According to r2SCAN+rVV10, the band of the O-H stretch of weakly hydrogen-bonded OH bonded to Si (the higher in wavenumber of 2 such; one mode per cell) at the reacting site before the step Hf-O-H* + HfCl4 → Hf-O-HfCl3* + HCl (earlier: HfCl4 binds at O-H and loses Cl as HCl, then H2O replaces the grafted group's Cl with OH, releasing HCl (three times)) on hydroxylated (101) face of α-cristobalite SiO2 with 4.9 OH nm⁻² present as single silanols (simulation cell of 1.6 nm²) (remark: not checked against measurements) has an IIR per cell (E ⊥ surface) of 15 km/mol.